First-principles data

MgCsH3 (R-3m) by PET-MAD corrected by r²SCAN, by classical dynamics => activation energy of H's diffusion with 2% of its sites empty, in dynamics under a potential corrected by DFT 0.47 eV, log10 of H's tracer diffusion coefficient (or its upper limit) at 600 K with 2% of its sites empty, in dynamics under a potential corrected by DFT -7.05 cm²/s, log ionic conductivity of H (or its upper limit) at 600 K with 2% of its sites empty -2.85 log₁₀ of S/cm